Q: What does PET-OMat-S (machine-learned potential) give for a (111)-oriented cubic Cs₂TaI₆ surface (Fm3̄m) (19.7 Å thick layer)?
A: The surface energy is 0.0 J/m^2.

Q: What does PET-OMAD-S (machine-learned potential) give for a (101̄0)-oriented trigonal TaW₄Mo surface (P3̄m1) (11.7 Å thick layer)?
A: The surface energy is 3.6 J/m^2.

Task: estimate the MACE-MPA-0 (machine-learned potential) result for a (001)-oriented monoclinic NiCu₆ surface (C2/m) (7.5 Å thick layer).
Answer: surface energy 1.5 J/m^2

Task: estimate the MACE-MPA-0 (machine-learned potential) result for the (11-20) surface of Ti2PdN (R-3m) (4.4 Å film).
Answer: surface energy 1.9 J/m^2

Task: estimate the LDA result for the (110) surface of Zr3GeO (Cmcm) (6.7 Å film) (remark: doubtful: it includes the strain energy of another functional's geometry).
Answer: surface energy 2.1 J/m^2

Q: What does PET-OMAD-S (machine-learned potential) give for the (010) surface of SrZn2Sn2 (P21/m) (4.5 Å film)?
A: The surface energy is 0.6 J/m^2.

Q: What does PBEsol give for a (001)-oriented tetragonal ScAgTe₂ surface (P4̄2₁m) (4.6 Å thick layer)?
A: The surface energy is 0.2 J/m^2.

Q: What does PBEsol give for the (11-20) surface of In5NP2Sb2 (R3m) (6.3 Å film) (remark: doubtful: the cells may differ in a second way, such as a distortion that only some of them made, so their differences needn't come from the stated change)?
A: The surface energy is 0.4 J/m^2.

Q: What does PBEsol+U give for a (010)-oriented monoclinic Sr₂UCu₂S₅ surface (C2/m) (3.9 Å thick layer) (remark: doubtful: it includes the strain energy of another functional's geometry)?
A: The surface energy is 0.7 J/m^2.

Q: What does LDA give for a (001)-oriented tetragonal CrIr₄ surface (I4/m) (9.4 Å thick layer) (remark: doubtful: it includes the strain energy of another functional's geometry)?
A: The surface energy is 4.0 J/m^2.

Task: estimate the SevenNet-0 (machine-learned potential) result for a (100)-oriented tetragonal Ti₂NbGe₂ surface (P4/mbm) (6.8 Å thick layer).
Answer: surface energy 2.1 J/m^2

Task: estimate the r2SCAN result for a (100)-oriented tetragonal RbNaO surface (P4/nmm) (10.1 Å thick layer).
Answer: surface energy 0.5 J/m^2

Q: What does MACE-MPA-0 (machine-learned potential) give for the (010) surface of Ca2AlNbO6 (P21/c) (5.4 Å film) (remark: doubtful)?
A: The surface energy is 1.0 J/m^2.

Q: What does LDA give for a (010)-oriented orthorhombic CaMg₂S₃ surface (Immm) (8.1 Å thick layer) (remark: doubtful: it includes the strain energy of another functional's geometry)?
A: The surface energy is 0.5 J/m^2.

Task: estimate the HISS result for the (10-11) surface of Pd2AuBi4 (R-3m) (7.8 Å film) (remark: doubtful: it includes the strain energy of another functional's geometry).
Answer: surface energy 0.4 J/m^2

Q: What does HSE06 give for a (001)-oriented monoclinic Ta₂NbMo₈ surface (C2/m) (6.8 Å thick layer) (remark: doubtful: it includes the strain energy of another functional's geometry)?
A: The surface energy is 3.6 J/m^2.